Compound	Symmetry	Case	Theory	Theoretical VBM–CBM gap [eV]
Zn4Sn2SeS3Cl8	P2/c	start: r²SCAN	GW (G0W0 from r2SCAN)	2.84
Sb2OSe2	C2/m	-	DFT-HSE06	1.42